Calculated properties

Calculations on an isolated neutral Al–Br atom pair (lowest-lying state found, classical elastic scattering, repulsive part of the interaction, vs. relative kinetic energy) with scalar-relativistic r2SCAN (remark: not checked against measurements) yield an elastic momentum-transfer cross section Qm at 100 eV of 3.51 Å², an elastic momentum-transfer cross section Qm at 300 eV of 1.96 Å², an elastic momentum-transfer cross section Qm at 1000 eV of 0.976 Å² and an elastic momentum-transfer cross section Qm at 3000 eV of 0.446 Å².
With scalar-relativistic LDA, we obtain for an isolated pair of neutral Ne and Al atoms (lowest electronic state found, classical scattering by the repulsive part of the potential, by centre-of-mass energy) (remark: not checked against measurements) an elastic momentum-transfer cross section Qm at 100 eV of 2.21 Å², an elastic momentum-transfer cross section Qm at 300 eV of 1.22 Å², an elastic momentum-transfer cross section Qm at 1000 eV of 0.489 Å² and an elastic momentum-transfer cross section Qm at 3000 eV of 0.195 Å².
Calculations on an isolated neutral Be–Si atom pair (lowest-lying state found, classical elastic scattering, repulsive part of the interaction, vs. relative kinetic energy) with scalar-relativistic ωB97M-V (remark: not checked against measurements) yield an elastic momentum-transfer cross section Qm at 100 eV of 1.58 Å², an elastic momentum-transfer cross section Qm at 300 eV of 0.757 Å², an elastic momentum-transfer cross section Qm at 1000 eV of 0.285 Å² and an elastic momentum-transfer cross section Qm at 3000 eV of 0.0900 Å².
Calculations on an isolated neutral Zn–Rh atom pair (lowest-lying state found, classical elastic scattering, repulsive part of the interaction, vs. relative kinetic energy) with scalar-relativistic LDA (remark: not checked against measurements) yield an elastic momentum-transfer cross section Qm at 100 eV of 4.10 Å², an elastic momentum-transfer cross section Qm at 300 eV of 2.60 Å², an elastic momentum-transfer cross section Qm at 1000 eV of 1.43 Å² and an elastic momentum-transfer cross section Qm at 3000 eV of 0.783 Å².
With scalar-relativistic CCSD(T), we obtain for an isolated neutral Br–Au atom pair (lowest-lying state found, classical elastic scattering, repulsive part of the interaction, vs. relative kinetic energy) (remark: not checked against measurements) an elastic momentum-transfer cross section Qm at 100 eV of 4.93 Å² and an elastic momentum-transfer cross section Qm at 300 eV of 3.25 Å².
Calculations on an isolated neutral Ar–W atom pair (lowest-lying state found, classical elastic scattering, repulsive part of the interaction, vs. relative kinetic energy) with scalar-relativistic Hartree-Fock (remark: not checked against measurements) yield an elastic momentum-transfer cross section Qm at 100 eV of 4.45 Å², an elastic momentum-transfer cross section Qm at 300 eV of 2.67 Å², an elastic momentum-transfer cross section Qm at 1000 eV of 1.41 Å² and an elastic momentum-transfer cross section Qm at 3000 eV of 0.726 Å².
With scalar-relativistic r2SCAN, we obtain for an isolated neutral P–Sn atom pair (lowest-lying state found, classical elastic scattering, repulsive part of the interaction, vs. relative kinetic energy) (remark: not checked against measurements) an elastic momentum-transfer cross section Qm at 100 eV of 4.01 Å², an elastic momentum-transfer cross section Qm at 300 eV of 2.42 Å², an elastic momentum-transfer cross section Qm at 1000 eV of 1.27 Å² and an elastic momentum-transfer cross section Qm at 3000 eV of 0.608 Å².
Calculations on an isolated neutral I–Au atom pair (lowest-lying state found, classical elastic scattering, repulsive part of the interaction, vs. relative kinetic energy) with scalar-relativistic PBE0 (remark: not checked against measurements) yield an elastic momentum-transfer cross section Qm at 100 eV of 5.78 Å², an elastic momentum-transfer cross section Qm at 300 eV of 3.88 Å², an elastic momentum-transfer cross section Qm at 1000 eV of 2.28 Å² and an elastic momentum-transfer cross section Qm at 3000 eV of 1.27 Å².
Calculations on an isolated neutral Sc–Lu atom pair (lowest-lying state found, classical elastic scattering, repulsive part of the interaction, vs. relative kinetic energy) with scalar-relativistic MP2 (remark: not checked against measurements; far from CCSD(T), as second order isn't enough) yield an elastic momentum-transfer cross section Qm at 100 eV of 4.05 Å², an elastic momentum-transfer cross section Qm at 300 eV of 2.54 Å² and an elastic momentum-transfer cross section Qm at 1000 eV of 1.42 Å².
Calculations on an isolated pair of neutral Na and Ir atoms (lowest electronic state found, classical scattering by the repulsive part of the potential, by centre-of-mass energy) with scalar-relativistic MP2 (remark: not checked against measurements) yield an elastic momentum-transfer cross section Qm at 100 eV of 3.60 Å², an elastic momentum-transfer cross section Qm at 300 eV of 2.20 Å² and an elastic momentum-transfer cross section Qm at 1000 eV of 1.13 Å².
Calculations on an isolated neutral Ta–Pt atom pair (lowest-lying state found, classical elastic scattering, repulsive part of the interaction, vs. relative kinetic energy) with scalar-relativistic LDA (remark: not checked against measurements) yield an elastic momentum-transfer cross section Qm at 100 eV of 5.14 Å², an elastic momentum-transfer cross section Qm at 300 eV of 3.55 Å², an elastic momentum-transfer cross section Qm at 1000 eV of 2.17 Å² and an elastic momentum-transfer cross section Qm at 3000 eV of 1.29 Å².
With scalar-relativistic Hartree-Fock, we obtain for an isolated neutral Cu–Ag atom pair (lowest-lying state found, classical elastic scattering, repulsive part of the interaction, vs. relative kinetic energy) (remark: not checked against measurements) an elastic momentum-transfer cross section Qm at 100 eV of 4.31 Å², an elastic momentum-transfer cross section Qm at 300 eV of 2.68 Å², an elastic momentum-transfer cross section Qm at 1000 eV of 1.45 Å² and an elastic momentum-transfer cross section Qm at 3000 eV of 0.788 Å².
With scalar-relativistic CCSD(T), we obtain for a free pair of neutral indium atoms (lowest-lying state found, classical elastic scattering, repulsive part of the interaction, vs. relative kinetic energy) (remark: not checked against measurements) an elastic momentum-transfer cross section Qm at 100 eV of 5.45 Å² and an elastic momentum-transfer cross section Qm at 300 eV of 3.58 Å².
Calculations on an isolated neutral Na–Mo atom pair (lowest-lying state found, classical elastic scattering, repulsive part of the interaction, vs. relative kinetic energy) with scalar-relativistic MP2 (remark: not checked against measurements; less sure, as one determinant describes the pair poorly) yield an elastic momentum-transfer cross section Qm at 100 eV of 3.47 Å², an elastic momentum-transfer cross section Qm at 300 eV of 1.92 Å², an elastic momentum-transfer cross section Qm at 1000 eV of 0.953 Å² and an elastic momentum-transfer cross section Qm at 3000 eV of 0.447 Å².
With scalar-relativistic MP2, we obtain for a free pair of neutral chlorine atoms (lowest-lying state found, classical elastic scattering, repulsive part of the interaction, vs. relative kinetic energy) (remark: not checked against measurements; less sure, as one determinant describes the pair poorly) an elastic momentum-transfer cross section Qm at 3000 eV of 0.356 Å².
Calculations on an isolated pair of neutral Ru and Te atoms (lowest electronic state found, classical scattering by the repulsive part of the potential, by centre-of-mass energy) with scalar-relativistic CCSD(T) (remark: not checked against measurements) yield an elastic momentum-transfer cross section Qm at 100 eV of 5.39 Å².
Calculations on an isolated neutral Be–I atom pair (lowest-lying state found, classical elastic scattering, repulsive part of the interaction, vs. relative kinetic energy) with scalar-relativistic PBE0 (remark: not checked against measurements; the basis may hold a barely bound electron too tightly) yield an elastic momentum-transfer cross section Qm at 3000 eV of 0.255 Å².
Calculations on an isolated neutral He–Rb atom pair (lowest-lying state found, classical elastic scattering, repulsive part of the interaction, vs. relative kinetic energy) with scalar-relativistic r2SCAN (remark: not checked against measurements) yield an elastic momentum-transfer cross section Qm at 100 eV of 1.69 Å², an elastic momentum-transfer cross section Qm at 300 eV of 0.792 Å², an elastic momentum-transfer cross section Qm at 1000 eV of 0.288 Å² and an elastic momentum-transfer cross section Qm at 3000 eV of 0.0998 Å².
Calculations on an isolated pair of neutral Mg and Sc atoms (lowest electronic state found, classical scattering by the repulsive part of the potential, by centre-of-mass energy) with scalar-relativistic PBE0 (remark: not checked against measurements) yield an elastic momentum-transfer cross section Qm at 100 eV of 3.17 Å², an elastic momentum-transfer cross section Qm at 300 eV of 1.63 Å², an elastic momentum-transfer cross section Qm at 1000 eV of 0.724 Å² and an elastic momentum-transfer cross section Qm at 3000 eV of 0.313 Å².
Calculations on an isolated neutral Ti–W atom pair (lowest-lying state found, classical elastic scattering, repulsive part of the interaction, vs. relative kinetic energy) with scalar-relativistic PBE0 (remark: not checked against measurements) yield an elastic momentum-transfer cross section Qm at 100 eV of 3.90 Å², an elastic momentum-transfer cross section Qm at 300 eV of 2.57 Å², an elastic momentum-transfer cross section Qm at 1000 eV of 1.48 Å² and an elastic momentum-transfer cross section Qm at 3000 eV of 0.795 Å².
Calculations on an isolated neutral F–Hg atom pair (lowest-lying state found, classical elastic scattering, repulsive part of the interaction, vs. relative kinetic energy) with scalar-relativistic r2SCAN (remark: not checked against measurements) yield an elastic momentum-transfer cross section Qm at 100 eV of 3.37 Å², an elastic momentum-transfer cross section Qm at 300 eV of 2.05 Å², an elastic momentum-transfer cross section Qm at 1000 eV of 1.06 Å² and an elastic momentum-transfer cross section Qm at 3000 eV of 0.519 Å².
With scalar-relativistic r2SCAN, we obtain for an isolated neutral As–Rb atom pair (lowest-lying state found, classical elastic scattering, repulsive part of the interaction, vs. relative kinetic energy) (remark: not checked against measurements) an elastic momentum-transfer cross section Qm at 100 eV of 4.52 Å², an elastic momentum-transfer cross section Qm at 300 eV of 2.71 Å², an elastic momentum-transfer cross section Qm at 1000 eV of 1.45 Å² and an elastic momentum-transfer cross section Qm at 3000 eV of 0.760 Å².
Calculations on an isolated neutral Zn–Ba atom pair (lowest-lying state found, classical elastic scattering, repulsive part of the interaction, vs. relative kinetic energy) with scalar-relativistic ωB97M-V (remark: not checked against measurements) yield an elastic momentum-transfer cross section Qm at 100 eV of 4.68 Å², an elastic momentum-transfer cross section Qm at 300 eV of 2.90 Å², an elastic momentum-transfer cross section Qm at 1000 eV of 1.63 Å² and an elastic momentum-transfer cross section Qm at 3000 eV of 0.863 Å².
With scalar-relativistic CCSD(T), we obtain for an isolated neutral Ne–Ba atom pair (lowest-lying state found, classical elastic scattering, repulsive part of the interaction, vs. relative kinetic energy) (remark: not checked against measurements; the basis may hold a barely bound electron too tightly) an elastic momentum-transfer cross section Qm at 3000 eV of 0.499 Å².
Calculations on an isolated neutral Sb–Au atom pair (lowest-lying state found, classical elastic scattering, repulsive part of the interaction, vs. relative kinetic energy) with scalar-relativistic Hartree-Fock (remark: not checked against measurements) yield an elastic momentum-transfer cross section Qm at 100 eV of 5.85 Å², an elastic momentum-transfer cross section Qm at 300 eV of 3.88 Å², an elastic momentum-transfer cross section Qm at 1000 eV of 2.24 Å² and an elastic momentum-transfer cross section Qm at 3000 eV of 1.26 Å².
With scalar-relativistic LDA, we obtain for an isolated neutral Ga–Pb atom pair (lowest-lying state found, classical elastic scattering, repulsive part of the interaction, vs. relative kinetic energy) (remark: not checked against measurements) an elastic momentum-transfer cross section Qm at 100 eV of 4.80 Å², an elastic momentum-transfer cross section Qm at 300 eV of 3.15 Å², an elastic momentum-transfer cross section Qm at 1000 eV of 1.79 Å² and an elastic momentum-transfer cross section Qm at 3000 eV of 0.989 Å².
Calculations on an isolated neutral Cr–Bi atom pair (lowest-lying state found, classical elastic scattering, repulsive part of the interaction, vs. relative kinetic energy) with scalar-relativistic ωB97M-V (remark: not checked against measurements) yield an elastic momentum-transfer cross section Qm at 100 eV of 5.02 Å², an elastic momentum-transfer cross section Qm at 300 eV of 3.10 Å², an elastic momentum-transfer cross section Qm at 1000 eV of 1.67 Å² and an elastic momentum-transfer cross section Qm at 3000 eV of 0.903 Å².
Calculations on an isolated neutral Ni–Au atom pair (lowest-lying state found, classical elastic scattering, repulsive part of the interaction, vs. relative kinetic energy) with scalar-relativistic ωB97M-V (remark: not checked against measurements) yield an elastic momentum-transfer cross section Qm at 100 eV of 4.45 Å², an elastic momentum-transfer cross section Qm at 300 eV of 2.85 Å², an elastic momentum-transfer cross section Qm at 1000 eV of 1.63 Å² and an elastic momentum-transfer cross section Qm at 3000 eV of 0.918 Å².
Calculations on an isolated neutral Ga–Hg atom pair (lowest-lying state found, classical elastic scattering, repulsive part of the interaction, vs. relative kinetic energy) with scalar-relativistic MP2 (remark: not checked against measurements) yield an elastic momentum-transfer cross section Qm at 100 eV of 4.81 Å² and an elastic momentum-transfer cross section Qm at 300 eV of 3.13 Å².
Calculations on an isolated neutral I–Cs atom pair (lowest-lying state found, classical elastic scattering, repulsive part of the interaction, vs. relative kinetic energy) with scalar-relativistic ωB97M-V (remark: not checked against measurements) yield an elastic momentum-transfer cross section Qm at 100 eV of 6.82 Å², an elastic momentum-transfer cross section Qm at 300 eV of 4.10 Å², an elastic momentum-transfer cross section Qm at 1000 eV of 2.21 Å² and an elastic momentum-transfer cross section Qm at 3000 eV of 1.16 Å².
Calculations on an isolated neutral Ne–Cs atom pair (lowest-lying state found, classical elastic scattering, repulsive part of the interaction, vs. relative kinetic energy) with scalar-relativistic ωB97M-V (remark: not checked against measurements; the basis may hold a barely bound electron too tightly) yield an elastic momentum-transfer cross section Qm at 3000 eV of 0.497 Å².
Calculations on an isolated neutral Cl–Cu atom pair (lowest-lying state found, classical elastic scattering, repulsive part of the interaction, vs. relative kinetic energy) with scalar-relativistic r2SCAN (remark: not checked against measurements) yield an elastic momentum-transfer cross section Qm at 100 eV of 2.97 Å², an elastic momentum-transfer cross section Qm at 300 eV of 1.80 Å², an elastic momentum-transfer cross section Qm at 1000 eV of 0.963 Å² and an elastic momentum-transfer cross section Qm at 3000 eV of 0.459 Å².